Mg3BiPAs2 (P-6m2, hexagonal), at 1.5 GPa
functional: HSE
calculated band gap: 0.00 eV